According to r²SCAN, AlF3 [Cmcm] has a largest principal value of the r2SCAN BTE lattice thermal conductivity tensor at 300 K of 13.92 W/(m K).